DFT results

Crystal, Space group, System, Method, Remark, Result
orthorhombic In2Ga5As2Sb5, "Imm2, No. 44", -, AM05, -, computed HOMO-LUMO energy gap ΔEHL 0.000 eV
CsCrTe2, R3m, "neutral Te vacancy (site 1 of 2), 28-atom cell", PBEsol, -, computed HOMO-LUMO energy gap ΔEHL 0.000 eV
MnBi2GeS6, R3, "Cd substituting for Bi (site 1 of 2), 1 in 6", AM05, "not the ground state; doubtful: the moment doesn't fit the electron count, so bands are partly filled on this k-mesh", computed HOMO-LUMO energy gap ΔEHL 0.000 eV
monoclinic SnSi2, "P2/m, No. 10", "neutral interstitial tin, 24-atom cell", LDA, -, computed HOMO-LUMO energy gap ΔEHL 0.000 eV
trigonal Ga3PAsSb, "P3m1, No. 156", "selenium substitutional on phosphorus (site 1 of 2), 1 in 8", LDA, -, computed HOMO-LUMO energy gap ΔEHL 0.000 eV
orthorhombic Cd2Zn3O5, "Imm2, No. 44", "aluminum substitutional on zinc (site 1 of 2), 1 in 9", LDA, -, computed HOMO-LUMO energy gap ΔEHL 0.000 eV
monoclinic AgCrTiS4, "P2/m, No. 10", "neutral titanium vacancy, 28-atom cell", PBEsol, -, computed HOMO-LUMO energy gap ΔEHL 0.000 eV
zinc blende indium(III) nitride, -, "gold substitutional on indium, 1 in 27", OFR2, -, computed HOMO-LUMO energy gap ΔEHL 0.000 eV
tetragonal TiS2 (titanium(IV) sulfide), "I4_1/amd, No. 141", "silver substitutional on titanium, 1 in 8", HSE06, -, computed HOMO-LUMO energy gap ΔEHL 0.000 eV
trigonal HgSnSe, "P3m1, No. 156", "gallium substitutional on tin, 1 in 9", LDA, -, computed HOMO-LUMO energy gap ΔEHL 0.000 eV
pilsenite (Bi4Te3), "R-3m, No. 166", "germanium substitutional on bismuth (6-fold site), 1 in 16", LDA, -, computed HOMO-LUMO energy gap ΔEHL 0.000 eV
CuPbF6, P-1, "neutral Pb vacancy, 32-atom cell", r2SCAN0, -, computed HOMO-LUMO energy gap ΔEHL 2.708 eV
monoclinic InGaAlP3, "Pm, No. 6", "lead substitutional on gallium (site 1 of 2), 1 in 4", HSE06, -, computed HOMO-LUMO energy gap ΔEHL 0.000 eV
rhombohedral CdGaSbS, "R3m, No. 160", "germanium substitutional on gallium, 1 in 7", AM05, -, computed HOMO-LUMO energy gap ΔEHL 0.000 eV
trigonal In4N3As, "P3m1, No. 156", "neutral nitrogen vacancy (site 1 of 3), 32-atom cell", r2SCAN+D3(BJ)-ATM, -, computed HOMO-LUMO energy gap ΔEHL 0.000 eV
orthorhombic In7GaP8, "Fmm2, No. 42", "neutral phosphorus on the indium site (site 1 of 3), 32-atom cell", HSE06, -, computed HOMO-LUMO energy gap ΔEHL 0.000 eV
Ba2LaRuO6, P-1, "Rb substituting for Ba, 1 in 6", HISS, not the ground state, computed HOMO-LUMO energy gap ΔEHL 0.952 eV; total spin moment ms of the cell 8 μB
tetragonal Ga4SnSb2Se, "I-42m, No. 121", -, AM05, -, computed HOMO-LUMO energy gap ΔEHL 0.124 eV
monoclinic Sn6GeSi9, "Cm, No. 8", "neutral tin vacancy (site 1 of 6), 48-atom cell", PBEsol, -, computed HOMO-LUMO energy gap ΔEHL 0.000 eV
tetragonal NiNbO4, "I4_1md, No. 109", "neutral niobium vacancy, 36-atom cell", r2SCAN, -, computed HOMO-LUMO energy gap ΔEHL 0.185 eV
trigonal Ta3Nb2V2N7, "P3m1, No. 156", "tin substitutional on niobium (site 1 of 2), 12.5% Sn", r2SCAN+D3(BJ), -, computed HOMO-LUMO energy gap ΔEHL 0.000 eV
cubic strontium titanium oxide, "Pm-3m, No. 221", "gadolinium substitutional on titanium, 7.14% Gd", PBEsol, -, computed HOMO-LUMO energy gap ΔEHL 0.000 eV
rhombohedral InAl2BP4, "R3m, No. 160", "neutral oxygen interstitial, 32-atom cell", LDA, -, computed HOMO-LUMO energy gap ΔEHL 0.015 eV
orthorhombic CuTa2O6 (copper(II) tantalate), "Imm2, No. 44", "cobalt substitutional on copper, 1 in 4", PBEsol, -, computed HOMO-LUMO energy gap ΔEHL 0.000 eV
monoclinic Sn6Ge7Si3, "Pm, No. 6", "neutral germanium on the silicon site (site 2 of 3), 32-atom cell", PBEsol, -, computed HOMO-LUMO energy gap ΔEHL 0.000 eV
monoclinic Si5GeSn4, "C2, No. 5", "lead substitutional on silicon (site 5 of 5), 1 in 15", AM05, "doubtful: the k-points may have missed a band edge, or a crossing of bands", computed HOMO-LUMO energy gap ΔEHL 0.033 eV
chalcopyrite zinc germanium diarsenide, "I-42d, No. 122", -, LDA, -, computed HOMO-LUMO energy gap ΔEHL 0.023 eV
monoclinic Y4Sc2O9, "C2/m, No. 12", "neutral scandium vacancy, 30-atom cell", DD-r2SCANH, -, computed HOMO-LUMO energy gap ΔEHL 3.304 eV; total spin moment ms of the cell 1 μB; largest local magnetic moment (spin contribution) 0.435 μB
rhombohedral ZnSb2Te, "R3m, No. 160", "selenium substitutional on tellurium, 1 in 7", rVV10, -, computed HOMO-LUMO energy gap ΔEHL 0.043 eV
monoclinic Pb4Cd3SeTe6, "C2/m, No. 12", "tin substitutional on lead (next to 2 Se and 4 Te), 25% Sn", HSE06, -, computed HOMO-LUMO energy gap ΔEHL 0.197 eV
tetragonal In2SnTe, "I-42d, No. 122", "neutral indium on the tin site, 32-atom cell", PBEsol, -, computed HOMO-LUMO energy gap ΔEHL 0.000 eV
cubic aluminium phosphide, -, "selenium substitutional on aluminum, 1 in 27", PBEsol, -, computed HOMO-LUMO energy gap ΔEHL 0.000 eV